Computed values

Q: What does r2SCAN give for MnAu5Zn4 in P4/mmm?
A: The shear modulus is 24.2 GPa, the tensile modulus is 68.4 GPa, the ν is 0.41, the crystal density is 13.7 g/cm^3, the bulk modulus is 132 GPa and the universal anisotropic index is 8.6.

Q: What does r2SCAN give for Li2TaO3 in Immm?
A: The shear modulus is 107 GPa, the tensile modulus is 262 GPa, the ν is 0.22, the crystal density is 7.38 g/cm^3, the bulk modulus is 144 GPa and the universal anisotropic index is 0.95.

Task: estimate the r2SCAN result for NbV3Ru4 in P4/mmm.
Answer: shear modulus 96.7 GPa, tensile modulus 257 GPa, ν 0.33, crystal density 9.62 g/cm^3, bulk modulus 252 GPa and universal anisotropic index 0.05

Q: What does r2SCAN+rVV10 give for La6Ge2SeS3 in C2/m?
A: The shear modulus is 41.8 GPa, the tensile modulus is 105 GPa, the ν is 0.26, the crystal density is 5.77 g/cm^3, the bulk modulus is 72.7 GPa and the universal anisotropic index is 1.3.

Q: What does r2SCAN give for AgTaS2 in P6_3/mmc?
A: The shear modulus is 37.0 GPa, the tensile modulus is 99.1 GPa, the ν is 0.34, the crystal density is 7.75 g/cm^3, the bulk modulus is 99.6 GPa and the universal anisotropic index is 5.5.

Task: estimate the r2SCAN result for Y5Ir in C2/m.
Answer: shear modulus 29.8 GPa, tensile modulus 74.2 GPa, ν 0.25, crystal density 6.05 g/cm^3, bulk modulus 47.3 GPa and universal anisotropic index 0.37

Task: estimate the r2SCAN result for Zr2TiNi4Sb4 in I-42m.
Answer: shear modulus 68.8 GPa, tensile modulus 173 GPa, ν 0.26, crystal density 7.36 g/cm^3, bulk modulus 119 GPa and universal anisotropic index 0.03

Q: What does r2SCAN give for CaSiN2 in Pna2_1?
A: The shear modulus is 71.3 GPa, the tensile modulus is 183 GPa, the ν is 0.29, the crystal density is 3.22 g/cm^3, the bulk modulus is 128 GPa and the universal anisotropic index is 2.4.

Q: What does r2SCAN give for BaAg2Ga in P63/mmc?
A: The shear modulus is 17.8 GPa, the tensile modulus is 47.1 GPa, the ν is 0.32, the crystal density is 6.60 g/cm^3, the bulk modulus is 43.8 GPa and the universal anisotropic index is 1.3.

Q: What does r2SCAN give for Sc3Ru2 in I4/mmm?
A: The shear modulus is 48.4 GPa, the tensile modulus is 126 GPa, the ν is 0.30, the crystal density is 6.11 g/cm^3, the bulk modulus is 98.2 GPa and the universal anisotropic index is 0.63.

Task: estimate the r2SCAN result for VCoPd6 in P4/mmm.
Answer: shear modulus 64.3 GPa, tensile modulus 173 GPa, ν 0.34, crystal density 10.8 g/cm^3, bulk modulus 183 GPa and universal anisotropic index 1.3

Q: What does r2SCAN give for orthorhombic Tl2Ba2CuO6 in Cmce?
A: The shear modulus is 39.9 GPa, the tensile modulus is 102 GPa, the ν is 0.28, the crystal density is 7.92 g/cm^3, the bulk modulus is 77.5 GPa and the universal anisotropic index is 0.04.
Experiment gives Tl2Ba2CuO6 (I4/mmm) a density of 8.06 g/cm³.

Q: What does r2SCAN+rVV10 give for As2Se3 in R-3m?
A: The shear modulus is 26.1 GPa, the tensile modulus is 64.3 GPa, the ν is 0.23, the crystal density is 5.56 g/cm^3, the bulk modulus is 34.3 GPa and the universal anisotropic index is 2.2.
Experiment gives As2Se3 (amorphous) a shear modulus of 7 GPa, a Young's modulus of 17.39 GPa and a bulk modulus of 14 GPa (adiabatic). Experiment gives As2Se3 (amorphous, glass) a Poisson's ratio of 0.288 and a density of 4.69 g/cm³.

Q: What does r2SCAN+rVV10 give for AgTeS2O8 in C2/m?
A: The shear modulus is 15.4 GPa, the tensile modulus is 40.4 GPa, the ν is 0.31, the crystal density is 4.29 g/cm^3, the bulk modulus is 29.4 GPa and the universal anisotropic index is 2.4.

Task: estimate the r2SCAN+rVV10 result for PdTe2Se2 in C2/m.
Answer: shear modulus 13.1 GPa, tensile modulus 35.1 GPa, ν 0.34, crystal density 6.34 g/cm^3, bulk modulus 33.0 GPa and universal anisotropic index 2.6

Q: What does r2SCAN give for La5CO4 in I4/m?
A: The shear modulus is 65.3 GPa, the tensile modulus is 167 GPa, the ν is 0.28, the crystal density is 7.17 g/cm^3, the bulk modulus is 124 GPa and the universal anisotropic index is 0.25.

Task: estimate the r2SCAN result for PdAg7 in Fm-3m.
Answer: shear modulus 35.0 GPa, tensile modulus 95.0 GPa, ν 0.36, crystal density 10.6 g/cm^3, bulk modulus 113 GPa and universal anisotropic index 1.2

Q: What does r2SCAN give for CaLa6Mg in C2/m?
A: The shear modulus is 13.6 GPa, the tensile modulus is 33.6 GPa, the ν is 0.23, the crystal density is 5.11 g/cm^3, the bulk modulus is 20.9 GPa and the universal anisotropic index is 1.4.

Task: estimate the r2SCAN result for BaNi3Cu2 in P6/mmm.
Answer: shear modulus 43.2 GPa, tensile modulus 114 GPa, ν 0.32, crystal density 7.96 g/cm^3, bulk modulus 103 GPa and universal anisotropic index 0.19

Task: estimate the r2SCAN result for AuScSnS3 in Cmcm.
Answer: shear modulus 28.2 GPa, tensile modulus 72.3 GPa, ν 0.28, crystal density 5.64 g/cm^3, bulk modulus 50.4 GPa and universal anisotropic index 1.2

Task: estimate the r2SCAN result for Zn4Al3 in P-1.
Answer: shear modulus 29.9 GPa, tensile modulus 80.5 GPa, ν 0.35, crystal density 5.34 g/cm^3, bulk modulus 88.4 GPa and universal anisotropic index 3.0

Task: estimate the r2SCAN result for MgAu7 in Fm-3m.
Answer: shear modulus 18.4 GPa, tensile modulus 52.9 GPa, ν 0.44, crystal density 16.7 g/cm^3, bulk modulus 140 GPa and universal anisotropic index 0.88

Q: What does r2SCAN+rVV10 give for PdTeSe4 in C2/m?
A: The shear modulus is 18.0 GPa, the tensile modulus is 43.2 GPa, the ν is 0.20, the crystal density is 6.11 g/cm^3, the bulk modulus is 19.4 GPa and the universal anisotropic index is 5.3.

Task: estimate the r2SCAN+rVV10 result for MgAs2Te4 in R-3m.
Answer: shear modulus 21.1 GPa, tensile modulus 53.0 GPa, ν 0.25, crystal density 5.82 g/cm^3, bulk modulus 32.5 GPa and universal anisotropic index 1.2

Q: What does r2SCAN give for Sc4Co2Rh in R-3m?
A: The shear modulus is 45.8 GPa, the tensile modulus is 117 GPa, the ν is 0.27, the crystal density is 5.41 g/cm^3, the bulk modulus is 85.3 GPa and the universal anisotropic index is 1.3.

Q: What does r2SCAN give for AgMnCr4S8 in F-43m?
A: The shear modulus is 26.5 GPa, the tensile modulus is 72.4 GPa, the ν is 0.36, the crystal density is 4.01 g/cm^3, the bulk modulus is 88.9 GPa and the universal anisotropic index is 0.13.

Task: estimate the r2SCAN result for La9Al3N2 in P-3m1.
Answer: shear modulus 31.6 GPa, tensile modulus 77.8 GPa, ν 0.23, crystal density 5.77 g/cm^3, bulk modulus 48.5 GPa and universal anisotropic index 0.01

Task: estimate the r2SCAN result for Y3InO in P63/mmc.
Answer: shear modulus 46.9 GPa, tensile modulus 116 GPa, ν 0.24, crystal density 5.89 g/cm^3, bulk modulus 73.3 GPa and universal anisotropic index 0.17

Q: What does r2SCAN give for Sc8FeGa3 in P63mc?
A: The shear modulus is 40.7 GPa, the tensile modulus is 102 GPa, the ν is 0.26, the crystal density is 4.28 g/cm^3, the bulk modulus is 69.2 GPa and the universal anisotropic index is 0.22.

Task: estimate the r2SCAN result for Ca3Pd2Zn4 in C2/m.
Answer: shear modulus 16.3 GPa, tensile modulus 44.4 GPa, ν 0.36, crystal density 5.25 g/cm^3, bulk modulus 48.9 GPa and universal anisotropic index 1.2

Q: What does r2SCAN give for Nb6Co16Si7 G phase?
A: The shear modulus is 133 GPa, the tensile modulus is 335 GPa, the ν is 0.26, the crystal density is 8.10 g/cm^3, the bulk modulus is 229 GPa and the universal anisotropic index is 0.00.

Q: What does r2SCAN give for Ba4Bi3MnO12 in Im-3m?
A: The shear modulus is 76.1 GPa, the tensile modulus is 191 GPa, the ν is 0.26, the crystal density is 7.71 g/cm^3, the bulk modulus is 131 GPa and the universal anisotropic index is 0.06.